## In-Ga-Zn oxide (amorphous, 10:1:1 metal atomic ratio), In atom (bonded to 6 O at 2.10 to 2.24 Å), defect-free, quenched sample 7
HSE06 on r²SCAN geometries results
remark: such values missed their lab check, which had only other elements; a learned potential made the glass
nuclear quadrupole interaction constant C_Q(¹¹⁵In): 240 MHz

## fcc Rh Σ9 (221)[1-10] symmetrical tilt grain boundary containing Ta, 1.15 solute atoms per nm²
GGA-PBEsol results
remark: the same calculation in r2SCAN missed its lab check
segregation energy at the most stable site, relative to the most stable site in bulk Rh (negative = bound): -0.22 eV

## GaN (P63mc) with Sn on 2.78% of the N sites (1.2×10²¹ cm⁻³), periodic array of neutral dopants, at the undoped r2SCAN lattice, no spin-orbit coupling
HSE06 on r²SCAN geometries results
remark: not checked against measurements
computed mean energy of the second-lowest minority-spin Sn p level in the gap (above the valence band edge): 2.57 eV
computed bottom of the second-lowest minority-spin Sn p level in the gap (above the valence band edge): 2.48 eV
computed top of the second-lowest minority-spin Sn p level in the gap (above the valence band edge): 2.71 eV
filling of the second-lowest minority-spin Sn p level in the gap: 20 %
share on Sn of the second-lowest minority-spin Sn p level in the gap: 35 %

## otherwise H-saturated 3C-SiC(001)-2×1 slab, reaction SiCl2(g) + CH3* → CH2(SiHCl2)* (insertion in a surface bond) at a surface Si atom, a neighbouring Si bears H, 1.52 nm² cell
HSE06-D3(BJ)//r²SCAN+rVV10 results
remark: not checked against measurements
ΔE_ads before reaction (negative if bound): -0.65 eV
reaction energy relative to the separated reactants: -2.00 eV

## S guest atoms at the symmetric (11-24)[1-100] tilt boundary of hcp Ru, 1.55 solute atoms per nm²
r²SCAN results
remark: this method missed its lab check
segregation energy at the most stable site, relative to the most stable site in bulk Ru (negative = bound): -2.37 eV

## Si-O scission by HO2⁻(aq) (no O-O scission in the anion, SiO2 modeled as the cluster Si(OSiH3)3-OH), 3 further explicit waters, etchant at 1 mol/L, associative path
ωB97M-V/SMD//B3LYP-D4 results
remark: this method missed its lab check
continuum solvation contribution to the Gibbs energy of activation at 25 °C: -3.1 kJ/mol
zero-point correction to the Gibbs free energy barrier at 25 °C: -5.0 kJ/mol
thermal enthalpy term in the activation free energy at 25 °C: -0.7 kJ/mol
−TΔS contribution to ΔG‡ at 25 °C: 1.8 kJ/mol

## amorphous HfO2 capacitor with TaN(001) electrodes and 4.8 excess O atoms per nm², N atom (bonded to 5 Ta at 2.11 to 2.34 Å and 1 Hf at 2.51 Å; 3.0 Å from the defect's centre; 0.4 Å outside the electrode's outer plane) at H on O's site (1.9 Å into the amorphous HfO2 from the electrode's outer plane) in a stack
r²SCAN results
remark: one small model of the interface; the stack has a lower, rebuilt form; includes a wider rearrangement of the stack; atoms move off their sites
topological (Bader) charge of N in the ground state: -1.77 e

## adsorbed SiF on tetragonal WSi2(112) (Si termination, 4.8 Cl/nm² preadsorbed), 1.24 nm² cell
optB88-vdW//rev-vdW-DF2 results
remark: the same calculation in rev-vdW-DF2 missed its lab check on clean surfaces; the surface itself rearranges
change in adsorption energy relative to the clean surface (positive = weaker binding): -0.13 eV

## MgO [Fm-3m], vanadium (V, which isn't a vacancy) on Mg's site, charge 0, spin 3/2, about Oh symmetry, nucleus: O with 5 Mg at 2.08 to 2.11 Å and 1 V at 2.14 Å, 2.14 Å from the atom with the most spin, mean of 6 alike
HSE results
a_iso(¹⁷O): 1.20 MHz
axial component of the ¹⁷O hyperfine tensor, (A∥ − A_iso)/2: 0.96 MHz
nuclear quadrupole coupling constant of ¹⁷O: -0.67 MHz
asymmetry parameter of the electric-field-gradient (EFG) tensor: 0.00
net spin within the atom's Voronoi cell: 0.045 electrons
l = 0 projected spin population in the atom's PAW sphere: -0.001 electrons

## GaAlSb2 [P-4m2], Mo on Al's site, an ordered alloy
r²SCAN+rVV10 results
remark: the spin is unsure
no. of unpaired electrons for defect charge +1: 2
no. of unpaired electrons for defect charge -1: 0.0
Mo site-projected magnetic moment inside the PAW augmentation sphere, defect charge +1: 1.88 μB

## non-crystalline In-Ga oxide of metal composition In:Ga = 1:5, O atom (bonded to 3 Ga at 1.87 to 1.96 Å), defect-free, quenched sample 6
HSE06 on r²SCAN geometries results
remark: such values missed their lab check; a learned potential made the glass
nuclear quadrupole coupling constant C_Q of ¹⁷O: 5.16 MHz

## non-crystalline Ga-Zn oxide of metal composition Ga:Zn = 5:1, O atom (bonded to 2 Ga and 1 Zn; 2.32 Å from the defect) at an O vacancy with two H 2.7 and 4.2 Å away (charge +2; as one H on metal and a hydroxyl; the missing O was bonded to 3 Ga; the metals nearest to the vacant site are Ga at 2.0 Å, Ga at 2.1 Å, Ga at 2.4 Å, Ga at 2.8 Å and Ga at 3.4 Å)
LAK on r²SCAN geometries results
remark: such values missed their lab check; a learned potential made the glass
nuclear quadrupole coupling constant C_Q of ¹⁷O: 5.98 MHz

## bare Co(0001) slab, surface Co atom (bonded to H and 9 Co, and to C of the adsorbate; level with the adsorbate-free surface's top heavy atom; one of 2 alike) beside intact adsorbed (benzene)(1,3-cyclohexadiene)ruthenium, coverage 1.19 per nm²
r²SCAN+rVV10 results
remark: partly dissociated, with a bond stretched by over 18%
Co-H bond distance: 1.81 Å
Co-Co bond length (min): 2.40 Å
maximum Co–Co bond length: 2.53 Å
Co(surface)-C(adsorbate) bond distance: 2.15 Å

## adsorbate-free Au(111) surface, ordered monolayer of the amine C6H7N (R-NH2 → RNH2*, R = phenyl), 3.43 molecules per nm², 1 per cell
rev-vdW-DF2 results
remark: not checked against measurements; without the herringbone reconstruction
grafting energy per molecule from the vapour onto the ungrafted surface (favourable when negative): -0.82 eV
area-normalised energy of reaction between the uncoated substrate and the vapour (negative when exothermic): -2.8 eV/nm²
work function of the surface without the monolayer: 5.47 eV

## gaseous In(OH)(Me-amd)2, name: bis(N,N'-dimethylacetamidinato)(hydroxo)indium
G0W0@ωB97X-D3(BJ)//ωB97X-D3(BJ) results
remark: not checked against measurements
vertical ionization energy from occupied level 2 (counted from the HOMO, degenerate levels as one): 9.6 eV
vertical ionization energy from occupied level 3 (counted from the HOMO, degenerate levels as one): 9.8 eV
vertical ionization energy from occupied level 4 (counted from the HOMO, degenerate levels as one): 10.1 eV
vertical ionization energy from occupied level 5 (counted from the HOMO, degenerate levels as one): 11.0 eV
vertical ionization energy from occupied level 6 (counted from the HOMO, degenerate levels as one): 11.5 eV
vertical ionization energy from occupied level 7 (counted from the HOMO, degenerate levels as one): 11.9 eV

## ZrSi2 [Cmcm, No. 63], La substitutional on Zr
optB86b-vdW on r²SCAN geometries results
remark: not checked against measurements
defect formation energy of dissolved La, chemical potentials fixed by bulk La and bulk Zr: 1.69 eV

## α-quartz SiO2 [P3221, No. 154], B–Na complex (B_Si–Na_i), charge -1, spin 1/2, about C1 symmetry, nucleus: Na with 6 O at 2.14 to 2.49 Å, part of the defect, 3.02 Å from the atom with the most spin
HSE results
remark: this charge is never the stable one
²³Na nuclear quadrupole coupling constant: -5.49 MHz
asymmetry parameter of the electric-field-gradient (EFG) tensor: 0.45
net spin within the atom's Voronoi cell: 0.003 electrons
l = 0 projected spin population in the atom's PAW sphere: 0.001 electrons

## alpha-quartz GeO2, Sc substitutional on Ge
HSE results
remark: not converged with the cell's size; less sure for a partly filled d or f shell; the host's gap may be too narrow; not checked against measurements
(3+/+) CTL above the VBM: 1.45 eV
(3+/+) CTL below the CBM: 4.14 eV

## reaction Rh(CH2CHCH2)(CO)2* → Rh(CO)2* + CH2CHCH2* on Si-terminated MnP-type RhSi(011) (axes b < a < c) precovered with 3.8 CH2CHCH2 per nm², 1.58 nm² cell
r²SCAN+rVV10//rev-vdW-DF2 results
remark: the same calculation in rev-vdW-DF2 missed its lab check on clean surfaces' barriers; the layer has a lower arrangement that the search missed; the saddle has no imaginary mode on a rigid slab; the surface itself rearranges
E_TS − E_IS, with the adsorbed reactant as initial state: 0.52 eV
change in transition-state energy from the clean surface, with both energies relative to the gas: 1.38 eV

## wurtzite AlN [P63mc], Zn on Al's site next to Zr on Al's site, charge +1, spin 1/2, about Cs symmetry, nucleus: N with 4 Al at 1.89 Å, 2.92 Å from the atom with the most spin, mean of 2 alike
HSE results
smallest-magnitude principal value of the ¹⁴N hyperfine tensor: 0.01 MHz
¹⁴N HFC principal value A_ii (second largest in magnitude): 0.05 MHz
principal ¹⁴N hyperfine coupling constant of largest magnitude: 7.84 MHz
part of the ¹⁴N hyperfine constant a_iso due to core-electron spin polarization: -2.48 MHz

## Mg-doped wurtzite BeO with Mg on 25% of cation sites, stress-free, one quasi-random Be36Mg12O48 cell, uniform polarization reversal through the layered hexagonal structure
r²SCAN+rVV10 results
remark: this method missed its lab check; real films switch at far lower fields
intrinsic coercive field from max. dE/dP along the path, forward switching: 38.1 MV/cm
intrinsic coercive field for backward switching, from the steepest slope of the energy path: 35.8 MV/cm

## monoclinic HfO2 [P21/c], Ta on Hf's site next to interstitial H, net spin 1 μB at charge -1 and 2 μB at charge -2, in a metastable form at charge -1
r²SCAN results
remark: the pair isn't bound at some charges; from an extrapolated curve; such barriers missed their lab check, and real ones can be far lower
classical barrier for electron capture at charge state -1 (configuration-coordinate diagram): 0.12 eV
Marcus activation energy for electron capture by the defect in charge state -1: 0.12 eV

## Al2Pt [Fm-3m, No. 225], Cl_i migration, at rest Cl takes a site of Pt and pushes that atom out
r²SCAN results
remark: not checked against measurements; the lowest interstitial has a host atom off its site, which may take a high barrier to reach; in the undisturbed crystal it would dissolve less, bind to vacancies much more strongly and perhaps move faster; an unconverged hop may be higher; reaching this path from the most stable site may cost more
activation barrier for 3D migration neglecting zero-point vibrational energy: 2.29 eV
3D migration energy barrier E_m with zero-point correction: 2.29 eV

## hydroxylated bixbyite In2O3(111) (3.4 bridging OH nm⁻²), reaction O-H* + Ga(NMe2)3 → O-Ga(NMe2)2* + HNMe2 (first ligand exchange), 1.78 nm² cell
rev-vdW-DF2//r²SCAN+rVV10 results
remark: not checked against measurements; a more strongly bound state lies off this path
ΔE_ads before reaction (negative if bound): -2.16 eV